- LiInSiO4 olivine, free carriers (electrons): HSE06 + SOC thermoelectric power (TEP) at 600 K with doping of 1e+18 per cubic centimetre -471 uV/K, thermoelectric power (TEP) at 600 K with doping of 1e+19 per cubic centimetre -276 uV/K, thermoelectric power (TEP) at 600 K with doping of 1e+20 per cubic centimetre -108 uV/K
- SrCaCrNbO6 in Pc: r²SCAN+U volume per atom 11.9 A^3/atom